{"formula": "Pd3Te8", "sg": "R-3", "case": "+1.6% uniaxial strain along [0001]", "xc": "AM05", "density of states within about 0.4 eV of the Fermi energy [states/eV per atom]": 0.528}